1. MgFe2CrO6 (space group Ima2): r²SCAN density 4.43 g/cm3, signed distance to the hull of all other phases (positive above) 83 meV per atom, E_coh per atom 5.20 eV atom⁻¹
2. FeZn₃ (space group Pm3̄m): r²SCAN cell volume per atom 13.0 A^3/atom
3. Ba3BiO3Br3 (space group R3m): HSEsol magnetization M 0.00 μB/atom
4. Rb₂NaScAs₂O₆ (space group P3̄m1): HSE calculated E_gap 4.59 eV
5. CrFeRhGe (space group F4̄3m): r²SCAN cell volume per atom 13.1 A^3/atom
6. TlFeO₂ (space group R32): r2SCAN+U density 7.52 g/cm3, signed distance to the hull of all other phases (positive above) -20 meV per atom
7. Si₂O₃(OH)₂·2H₂O (space group Cc): r2SCAN+rVV10 E_form -1.83 eV atom⁻¹ [experiment: H6Si2O7 (phase not stated): formation enthalpy -611.2 kcal/mol (298 K)]
8. TlPrTe₂ (space group R3̄m): r2SCAN+rVV10 compression modulus 34 GPa